Calculated properties

OsAs₄ in P2₁/c by r2SCAN+rVV10 -> bulk modulus B 137 GPa
Be₂Nb₅Si in I4/mcm by DFT-PBEsol -> bulk modulus B 187 GPa
TiV2 in P-3m1 by r2SCAN+rVV10 -> bulk modulus B 122 GPa
K3C4S in R-3m by DFT-PBEsol -> bulk modulus B 33 GPa
Y₃PN₄ in R3m by DFT (r2SCAN) -> bulk modulus B 143 GPa
ScO₂ in Immm by DFT (r2SCAN) -> bulk modulus B 140 GPa
Co₄B₆O₁₃ in I-43m by r2SCAN+U -> bulk modulus B 197 GPa
alpha-Ta by DFT (r2SCAN) -> bulk modulus B 204 GPa; vs expt.: bulk modulus 196 GPa (bcc)